{"formula": "Ba2Ag3Ge5", "sg": "P-4m2", "xc": "GGA-PBE", "net magnetic moment [μB per atom]": 0.00}